DFT results

We ran DFT-HSE06 on SrAg2GaSn [C2] and found that its volume is 23.9 A^3/atom.
When K2BaMoWO8 [R3m] is calculated with DFT-r2SCAN, the volume is 17.2 A^3/atom.
We ran r2SCAN+SOC on BaAuSn [P63/mmc] (-0.75% biaxial strain in the (11-20) plane) and found that its volume is 31.7 A^3/atom.
We ran rVV10 on In2TeSe [Cm] (uniaxially strained by +3% along [010]) (remark: doubtful: it relaxed to a cell whose proportions differ from the given one's by over 8%) and found that its volume is 31.2 A^3/atom.